Calculations on the reaction Ni(CH2CHCH2)(Cp)* → Ni(Cp)* + CH2CHCH2* on Al-terminated Ni2Al3(10-11) with harmonic transition-state theory on r2SCAN+rVV10//rev-vdW-DF2 (remark: the same calculation in rev-vdW-DF2 missed its lab check on barriers) yield a log10 of the forward rate constant in s⁻¹ at 200 °C of 8.7, a log10 of the forward rate constant in s⁻¹ at 300 °C of 9.4, a log10 of the forward rate constant in s⁻¹ at 400 °C of 9.9, a lg(k_rev/s⁻¹) at 300 °C, site-normalised, unit coverages of -21.6 and a log10 of the reactive sticking probability at 300 °C of 0.0.
With harmonic transition-state theory on r2SCAN+rVV10//rev-vdW-DF2, we obtain for Ta(CH₃)₃(NH₂)Cl₂* dissociation into Ta(CH₃)₃Cl₂* + NH₂* on the nitrogen-terminated (101̄1) surface of ε-TaN (remark: the same calculation in rev-vdW-DF2 missed its lab check on barriers; a bond is so stretched that an adsorbate may be little more than its pieces; a pose with a barely broken bond is lower; the barrier may be too low, as DFT didn't follow the whole path) a log10 of the forward rate constant in s⁻¹ at 200 °C of 11.9, a log10 of the forward rate constant in s⁻¹ at 300 °C of 12.1 and a log10 of the forward rate constant in s⁻¹ at 400 °C of 12.3.
Calculations on the reaction SiI* + H* → HI* + Si* on Co/Si-terminated CoSi2(110) with harmonic transition-state theory on rev-vdW-DF2 (remark: this method missed its lab check on barriers; only an estimate, as no saddle converged) yield a log10(k_f/s⁻¹) at 200 °C, per site at unit coverages of -3.6, a log10(k_f/s⁻¹) at 300 °C, per site at unit coverages of -0.6, a log10(k_f/s⁻¹) at 400 °C, per site at unit coverages of 1.5 and a lg(k_rev/s⁻¹) at 300 °C, site-normalised, unit coverages of 9.9.
Calculations on the reaction Rh(CH2CHCHCH2)(Cp)* → Rh(cyclo[CCHCHCHCH])(CH2CHCHCH2)* + H* on Rh(111) with harmonic transition-state theory on r2SCAN+rVV10//rev-vdW-DF2 (remark: the same calculation in rev-vdW-DF2 missed its lab check on barriers; an adsorbate's ring lies on the surface, and has nearly left its metal; the slab's lower magnetic state isn't used) yield a log10 of the forward rate constant in s⁻¹ at 200 °C of 7.9, a log10 of the forward rate constant in s⁻¹ at 300 °C of 8.7, a log10 of the forward rate constant in s⁻¹ at 400 °C of 9.3 and a lg(k_rev/s⁻¹) at 300 °C, site-normalised, unit coverages of -0.6.
With harmonic transition-state theory on rev-vdW-DF2, we obtain for CoCl₂* dissociation to CoCl* and Cl* on the Al/Co-terminated CoAl(110) surface at a preadsorbed CH₃ coverage of 6.6 nm⁻² (surface cell area 0.91 nm²) (remark: this method missed its lab check on clean surfaces' barriers; the layer rearranges into a higher form than its reference, and a lower one may exist) a log10 of the forward rate constant in s⁻¹ at 200 °C of 5.8, a log10 of the forward rate constant in s⁻¹ at 300 °C of 7.0 and a log10 of the forward rate constant in s⁻¹ at 400 °C of 7.8.
With harmonic transition-state theory on optB88-vdW//rev-vdW-DF2, we obtain for the elementary step Ir(CH₂CHCH₂)₃* → Ir(CH₂CHCH₂)₂(CH₂CHCH)* + H* on CH₂CHCH₂-covered Ir(111) with 3.1 preadsorbed CH₂CHCH₂ per nm² (surface cell area 1.61 nm²) (remark: the same calculation in rev-vdW-DF2 missed its lab check on clean surfaces' barriers; the barrier may be far too high, as the path may not begin at the reactant's lowest pose; may be too fast, as any rise to the separated fragments isn't counted) a log10 of the forward rate constant in s⁻¹ at 200 °C of 7.3, a log10 of the forward rate constant in s⁻¹ at 300 °C of 8.3 and a log10 of the forward rate constant in s⁻¹ at 400 °C of 9.0.
Calculations on the reaction RuF5* → RuF4* + F* on Ru(0001) precovered with 7.9 NH per nm² (1.02 nm² cell) with harmonic transition-state theory on rev-vdW-DF2 (remark: this method missed its lab check on clean surfaces' barriers; the layer rearranges into a higher form than its reference, and a lower one may exist; may be too fast, as any rise to the separated fragments isn't counted) yield a log10 of the forward rate constant in s⁻¹ at 200 °C of 7.3, a log10 of the forward rate constant in s⁻¹ at 300 °C of 8.4, a log10 of the forward rate constant in s⁻¹ at 400 °C of 9.2 and a log₁₀ of the reaction probability per gas-surface collision at 300 °C, without blocking by the layer of 0.0.
Calculations on MoOCl₃* → MoCl₃* + O* on Mo(110) precovered with 10.7 Si/nm² (surface cell area 1.12 nm²) with harmonic transition-state theory on optB88-vdW//rev-vdW-DF2 (remark: the same calculation in rev-vdW-DF2 missed its lab check on clean surfaces' barriers; the surface itself rearranges; only an estimate, as no saddle converged; may be too fast, as any rise to the separated fragments isn't counted) yield a log10 of the forward rate constant in s⁻¹ at 200 °C of 10.3, a log10 of the forward rate constant in s⁻¹ at 300 °C of 10.6, a log10 of the forward rate constant in s⁻¹ at 400 °C of 10.9 and a log10 of the reactive sticking probability at 300 °C of 0.0.
With harmonic transition-state theory on rev-vdW-DF2, we obtain for the reaction Si3H8* + Cl* → SiH3SiH2SiH2* + HCl* on Si-terminated IrSi(011) (axes b < a < c) precovered with 7.6 Cl per nm² (surface cell area 1.57 nm²) (remark: this method missed its lab check on clean surfaces' barriers; the layer rearranges into a higher form than its reference, and a lower one may exist; may be too fast, as any rise to the separated fragments isn't counted) a log10(k_f/s⁻¹) at 200 °C, per site at unit coverages of -3.7, a log10(k_f/s⁻¹) at 300 °C, per site at unit coverages of -1.2 and a log10(k_f/s⁻¹) at 400 °C, per site at unit coverages of 0.5.
With harmonic transition-state theory on rev-vdW-DF2, we obtain for the reaction Al(Me-amd)Cl* → Al(Me-amd)* + Cl* on Al-terminated NiAl(100) (Me-amd: N,N'-dimethylacetamidinate) (remark: this method missed its lab check on barriers) a log10 of the forward rate constant in s⁻¹ at 200 °C of 4.4, a log10 of the forward rate constant in s⁻¹ at 300 °C of 5.8, a log10 of the forward rate constant in s⁻¹ at 400 °C of 6.8 and a lg(k_rev/s⁻¹) at 300 °C, site-normalised, unit coverages of 5.9.
With harmonic transition-state theory on rev-vdW-DF2, we obtain for the bond-breaking step that turns adsorbed SiHI into adsorbed SiH plus iodine adatom on Si/Ti-terminated Ti₅Si₃(0001) (remark: this method missed its lab check on barriers; the program warned about an electronic state; the barrier may be far too high, as the top wasn't joined to the reactant; no saddle, as the path falls straight to the products) a log10 of the forward rate constant in s⁻¹ at 200 °C of 4.2, a log10 of the forward rate constant in s⁻¹ at 300 °C of 5.7, a log10 of the forward rate constant in s⁻¹ at 400 °C of 6.7 and a lg(k_rev/s⁻¹) at 300 °C, site-normalised, unit coverages of -3.7.
Calculations on the cleavage of cyclo[C(CH₃)(SiCl₂)CHCHCHCH]* into (MeCp)* and SiCl₂* on the (010)-oriented, Sc/Si-terminated ScSi surface (axes c < a < b) with harmonic transition-state theory on rev-vdW-DF2 (remark: this method missed its lab check on barriers; the path may rise further; the barrier may be far too high, as the path may not begin at the reactant's lowest pose; only an estimate, as no saddle converged; further bonds break past the saddle) yield a log10 of the forward rate constant in s⁻¹ at 200 °C of 9.8, a log10 of the forward rate constant in s⁻¹ at 300 °C of 10.4, a log10 of the forward rate constant in s⁻¹ at 400 °C of 10.7 and a lg(k_rev/s⁻¹) at 300 °C, site-normalised, unit coverages of -4.0.
Calculations on the reaction Al(N(CH3)2)2(dmap)* → Al(N(CH3)2)(dmap)* + N(CH3)2* on Al/Cu-terminated η2-CuAl(001) (axes b < c < a) (dmap: 1-dimethylamino-2-propoxide) with harmonic transition-state theory on r2SCAN+rVV10//rev-vdW-DF2 (remark: the same calculation in rev-vdW-DF2 missed its lab check on barriers) yield a log10 of the forward rate constant in s⁻¹ at 200 °C of -2.8, a log10 of the forward rate constant in s⁻¹ at 300 °C of 0.2, a log10 of the forward rate constant in s⁻¹ at 400 °C of 2.3, a lg(k_rev/s⁻¹) at 300 °C, site-normalised, unit coverages of 2.5 and a log10 of the reactive sticking probability at 300 °C of 0.0.
With harmonic transition-state theory on RPBE//rev-vdW-DF2, we obtain for RuF₅* dissociation to RuF₄* + F* on the Ru/Si termination of CsCl-type RuSi(110), Si-precovered at 14.4 nm⁻² (surface cell area 0.97 nm²) (remark: an adsorbed state may be short-lived; it may split as it lands; no saddle was found on the path; may be too fast, as any rise to the separated fragments isn't counted; further bonds break past the saddle) a log10 of the forward rate constant in s⁻¹ at 200 °C of 13.0, a log10 of the forward rate constant in s⁻¹ at 300 °C of 13.1 and a log10 of the forward rate constant in s⁻¹ at 400 °C of 13.1.
With harmonic transition-state theory on rev-vdW-DF2, we obtain for the reaction cyclo[CH(SiH3)CHCHCHCH]* → (Cp)* + SiH3* on Ni/Si-terminated NiSi(010) (axes b < a < c) (remark: this method missed its lab check on barriers) a log10 of the forward rate constant in s⁻¹ at 200 °C of 0.1, a log10 of the forward rate constant in s⁻¹ at 300 °C of 2.5, a log10 of the forward rate constant in s⁻¹ at 400 °C of 4.2 and a log10 of the reactive sticking probability at 300 °C of 0.0.
Calculations on CHCHCHCHCHC* → CHCCHCHCHC* + H* on Pt(111) with harmonic transition-state theory on rev-vdW-DF2 (remark: this method missed its lab check on barriers) yield a log10 of the forward rate constant in s⁻¹ at 200 °C of 5.7, a log10 of the forward rate constant in s⁻¹ at 300 °C of 7.2, a log10 of the forward rate constant in s⁻¹ at 400 °C of 8.3 and a lg(k_rev/s⁻¹) at 300 °C, site-normalised, unit coverages of 4.1.